Computed values

Crystal, Space group, Case, Functional, Result
orthorhombic NaSiB3, "Pnma, #62", -, r2SCAN meta-GGA, magnetic moment 0.00 μB/atom
monoclinic PaTa2B3O12, "C2/c, #15", -, Slack's formula on r2SCAN's elastic constants, lattice thermal conductivity at 300 K by Slack's formula 7.9 W/(m K)
CaSnSe2, R-3m, -, r2SCAN+rVV10, volume 26.8 Å³/atom
rhombohedral LiVO3, "R3c, #161", (10-14) face, DFT (PBEsol), surface energy 0.70 J/m2
rhombohedral WO3, "R3m, #160", -, r2SCAN meta-GGA, shear modulus 33 GPa; Young's modulus 93 GPa
monoclinic Cu2CdGeO4, "P2/m, #10", -, HSE06+D3, computed band gap 1.87 eV
rhombohedral Li3MgS8, "R-3, #148", -, r2SCAN meta-GGA, magnetic moment 0.00 μB/atom
orthorhombic Cu6AlSi, "Pmm2, #25", -, DFT (PBEsol), resistivity at 300 K of a square wire 8 nm wide 11.9 μΩ cm
monoclinic CuTeSeI, "P2_1/c, #14", "temperature: 600, bands: hse06, carriers: holes, doping: 19", "strained cells' levels (r2SCAN, without spin-orbit coupling)", holes' deformation potential 1.2 eV
cubic HfZn, "Pm-3m, #221", -, "phonons alone in r2SCAN, at 300 K", mean free path of electrons at 300 K in r2SCAN 16.9 nm
orthorhombic AgAlTeSe, "I2_12_12_1, #24", -, DD-RSH-CAM with spin-orbit coupling, computed band gap 2.32 eV
triclinic Sn2GeRuS4, "P1, #1", -, r2SCAN meta-GGA, density 5.18 g/cm³; energy above competing phases 39 meV/atom; cohesive energy 4.03 eV/atom